monoclinic Bi2Te3O10 (C2/c) (-2.25% biaxial (001) strain at constant perpendicular cell length) was studied in r2SCAN, where its calculated smallest direct gap equals 3.063 eV.